* bare monoclinic ZrO2(-111), Cl atom (in Cl4Si2; bonded to Si; Cl-Si 2.05 Å) of reacted Si2Cl6 (split into Cl4Si2 (on O and Zr) and 2 × Cl (on Zr)), coverage 0.75 per nm²: HSE06 ΔSCF on r2SCAN+rVV10 geometries (remark: its lab check passed, but had no case like this; other products may be lower) Cl 2p3/2 binding energy (referenced to the vacuum level of the adsorbate-free surface, calibrated to one measured line) 205.75 eV
* hydroxylated monoclinic HfO2(001), with 7.6 bridging OH per nm², Cl atom (in ClMoO2; bonded to Mo; accepting an H bond from O) of the adsorbed product of the step O-H* + MoO2Cl2 → O-MoO2Cl* + HCl, coverage 0.95 per nm²: r2SCAN ΔSCF on r2SCAN+rVV10 geometries (remark: its lab check passed, but had no case like this; the product may have lower forms) Cl 2p3/2 binding energy (referenced to the vacuum level of the adsorbate-free surface, calibrated to one measured line) 203.67 eV
* bare, unpassivated (0001) surface of the α polymorph of Al2O3, Cl atom (in Cl4Mo; bonded to Mo, and to Al of the surface; Cl-Mo 2.55 Å, Cl-surface Al 2.23 Å) of the adsorbed product of the step MoCl5 → MoCl4* + Cl*, adsorbate coverage of 0.73 per nm²: HSE06 ΔSCF on r2SCAN+rVV10 geometries (remark: its lab check passed, but had no case like this; the product may have lower forms) Cl 2p3/2 binding energy (referenced to the vacuum level of the adsorbate-free surface, calibrated to one measured line) 204.75 eV
* α-cristobalite SiO2(101) with 2.4 OSiMe3 and 2.4 OH per nm², Cl atom (bonded to Al) of intact adsorbed AlMe2Cl, coverage 0.61 per nm²: PBEsol ΔSCF on r2SCAN+rVV10 geometries (remark: its lab check passed, but had no case like this; one of several forms of this termination) Cl 2p3/2 binding energy (referenced to the vacuum level of the adsorbate-free surface, calibrated to one measured line) 203.23 eV
* bare C54-TiSi2(001), Cl atom (bonded to Ti of the surface) of reacted SiCl4 (split into Cl3Si (on Si and Ti) and Cl (on Ti)), coverage 0.64 per nm²: r2SCAN ΔSCF on r2SCAN+rVV10 geometries (remark: its lab check passed, but had no case like this; the thin slab distorts; the surface is metastable, as it has a lower form; other products may be lower) binding energy of the Cl 2p3/2 photoemission line (zero at the Fermi level, calibrated using one measured line) 198.07 eV
* uncovered (111) face of iridium, Cl atom (bonded to Zr, and to Ir of the surface; one of 3 alike) of intact adsorbed ZrCl4, adsorbate coverage of 0.98 per nm²: PBEsol ΔSCF on r2SCAN+rVV10 geometries (remark: its lab check passed, but had no case like this) binding energy of the Cl 2p3/2 photoemission line (zero at the Fermi level, calibrated using one measured line) 198.34 eV
* bare Si(100), with buckled dimers (p(2×2)), Cl atom (bonded to Si of the surface; one of 2 alike) of reacted SnCl4 (split into Cl2Sn (on Si) and 2 × Cl (on Si)), coverage 0.85 per nm²: HSE06 ΔSCF on r2SCAN+rVV10 geometries (remark: its lab check passed, but had no case like this; other products may be lower) Cl 2p3/2 binding energy (referenced to the vacuum level of the adsorbate-free surface, calibrated to one measured line) 204.10 eV
* InGaZnO4 (amorphous, bare surface), Cl atom (in Cl3Si; bonded to Si; one of 2 alike) of reacted SiCl4 (split into Cl3Si (on O and Zn) and Cl (on Ga)), adsorbate coverage of 0.86 per nm²: PBEsol ΔSCF on r2SCAN+rVV10 geometries (remark: its lab check passed, but had no case like this; one small patch, and a learned potential made the glass; other products may be lower) Cl 2p3/2 binding energy (referenced to the vacuum level of the adsorbate-free surface, calibrated to one measured line) 205.77 eV
* Ru(0001) surface with a monolayer of hydrogen adsorbed at fcc hollow sites, Cl atom (bonded to 3 Ru of the surface) of reacted Cl2 (split into 2 × Cl (on Ru)), adsorbate coverage of 0.99 per nm²: r2SCAN ΔSCF on r2SCAN+rVV10 geometries (remark: other products may be lower) binding energy of the Cl 2p3/2 photoemission line (zero at the Fermi level, calibrated using one measured line) 198.59 eV
* clean RuAl(110) surface, Cl atom (bonded to Al and 2 Ru of the surface; one of 2 alike) of reacted WCl5 (split into Cl3W (on Al and Ru) and 2 × Cl (on Al and Ru)), adsorbate coverage of 1.00 per nm²: RPBE ΔSCF on r2SCAN+rVV10 geometries (remark: its lab check passed, but had no case like this; other products may be lower) binding energy of the Cl 2p3/2 photoemission line (zero at the Fermi level, calibrated using one measured line) 198.93 eV
* uncovered (110) face of molybdenum, Cl atom (in Cl3MoO; bonded to Mo, and to 2 Mo of the surface; one of 2 alike) of the adsorbed product of the step MoOCl4 → MoOCl3* + Cl*, adsorbate coverage of 0.89 per nm²: RPBE ΔSCF on r2SCAN+rVV10 geometries (remark: its lab check passed, but had no case like this; the product may have lower forms) binding energy of the Cl 2p3/2 photoemission line (zero at the Fermi level, calibrated using one measured line) 199.20 eV
* clean NiSi(010) (Pnma setting, b the shortest axis), Cl atom (bonded to Si, and to Ni of the surface) of intact adsorbed SiH3Cl, adsorbate coverage of 0.89 per nm²: PBEsol ΔSCF on r2SCAN+rVV10 geometries (remark: its lab check passed, but had no case like this; the thin slab distorts; the surface is metastable, as it has a lower form; partly dissociated, with a bond stretched by over 18%; at best metastable, as a reacted form is lower) binding energy of the Cl 2p3/2 photoemission line (zero at the Fermi level, calibrated using one measured line) 198.19 eV
* clean TiN(100) surface, Cl atom (in Cl4Mo; bonded to Mo, and to Ti of the surface; one of 4 alike) of the adsorbed product of the step MoCl5 → MoCl4* + Cl*, adsorbate coverage of 0.86 per nm²: RPBE ΔSCF on r2SCAN+rVV10 geometries (remark: its lab check passed, but had no case like this; the product may have lower forms) binding energy of the Cl 2p3/2 photoemission line (zero at the Fermi level, calibrated using one measured line) 198.90 eV
* uncovered (110) face of tungsten, Cl atom (in ClMoO2; bonded to Mo) of the adsorbed product of the step MoO2Cl2 → MoO2Cl* + Cl*, adsorbate coverage of 0.88 per nm²: r2SCAN ΔSCF on r2SCAN+rVV10 geometries (remark: its lab check passed, but had no case like this; the product may have lower forms) binding energy of the Cl 2p3/2 photoemission line (zero at the Fermi level, calibrated using one measured line) 197.94 eV
* AlN(0001) with a 3:4 ratio of adsorbed F to top-layer Al, Cl atom (in AlCl2; bonded to Al) of reacted AlCl3 (split into AlCl2 (on Al and F) and Cl (on Al)), adsorbate coverage of 1.00 per nm²: HSE06 ΔSCF on r2SCAN+rVV10 geometries (remark: its lab check passed, but had no case like this; the slab has an unscreened polarization field; the slab's own field lowers the top's lines by roughly 0.55 eV against the substrate's; other products may be lower) Cl 2p3/2 binding energy (referenced to the vacuum level of the adsorbate-free surface, calibrated to one measured line) 205.60 eV
* structurally distorted (100)-oriented cubic TaN with a bare surface, Cl atom (bonded to Mo, and to Ta of the surface; one of 2 alike) of intact adsorbed MoO2Cl2, adsorbate coverage of 0.65 per nm²: RPBE ΔSCF on r2SCAN+rVV10 geometries (remark: its lab check passed, but had no case like this; the thin slab distorts; the surface is metastable, as it has a lower form; the slab is probably too thin, so it may be 0.4 eV off) binding energy of the Cl 2p3/2 photoemission line (zero at the Fermi level, calibrated using one measured line) 199.23 eV
* uncovered (111) face of rhodium, Cl atom (in ClIn; bonded to In) of reacted InCl3 (split into ClIn (on Rh) and 2 × Cl (on Rh)), adsorbate coverage of 1.01 per nm²: RPBE ΔSCF on r2SCAN+rVV10 geometries (remark: its lab check passed, but had no case like this; other products may be lower; a charge-transfer final state, so the main line may lie higher) binding energy of the Cl 2p3/2 photoemission line (zero at the Fermi level, calibrated using one measured line) 198.05 eV
* clean Si-Co-Si trilayer-terminated CoSi2(111), Cl atom (bonded to Si and Co of the surface) of reacted ZrCl4 (split into Cl3Zr (on Co and Si) and Cl (on Co and Si)), adsorbate coverage of 0.91 per nm²: PBEsol ΔSCF on r2SCAN+rVV10 geometries (remark: its lab check passed, but had no case like this; other products may be lower) binding energy of the Cl 2p3/2 photoemission line (zero at the Fermi level, calibrated using one measured line) 198.91 eV
* fluorinated MgO(111), with 13.1 bridging F per nm², Cl atom (bonded to Al; one of 3 alike) of intact adsorbed AlCl3, adsorbate coverage of 1.09 per nm²: r2SCAN ΔSCF on r2SCAN+rVV10 geometries (remark: its lab check passed, but had no case like this) Cl 2p3/2 binding energy (referenced to the vacuum level of the adsorbate-free surface, calibrated to one measured line) 204.40 eV
* uncovered (111) face of palladium, Cl atom (bonded to 3 Pd of the surface) of the adsorbed product of the step MoO2Cl2 → MoO2Cl* + Cl*, adsorbate coverage of 0.95 per nm²: r2SCAN ΔSCF on r2SCAN+rVV10 geometries (remark: its lab check passed, but had no case like this; the product may have lower forms) binding energy of the Cl 2p3/2 photoemission line (zero at the Fermi level, calibrated using one measured line) 197.95 eV
* hydroxyl-terminated wurtzite ZnO(0001) with bridging OH at a surface density of 5.6 nm⁻², Cl atom (bonded to Zn of the surface) of reacted AlMe2Cl (split into C2H6Al (on O) and Cl (on Zn)), adsorbate coverage of 0.92 per nm²: HSE06 ΔSCF on r2SCAN+rVV10 geometries (remark: its lab check passed, but had no case like this; the slab has an unscreened polarization field; the slab's own field lowers the top's lines by roughly 0.2 eV against the substrate's; other products may be lower) Cl 2p3/2 binding energy (referenced to the vacuum level of the adsorbate-free surface, calibrated to one measured line) 201.49 eV
* β-Si3N4(0001) (6.0 NH2/nm², 6.0 NH/nm²), Cl atom (bonded to In; one of 3 alike) of intact adsorbed InCl3, adsorbate coverage of 0.67 per nm²: r2SCAN ΔSCF on r2SCAN+rVV10 geometries (remark: its lab check passed, but had no case like this) Cl 2p3/2 binding energy (referenced to the vacuum level of the adsorbate-free surface, calibrated to one measured line) 202.92 eV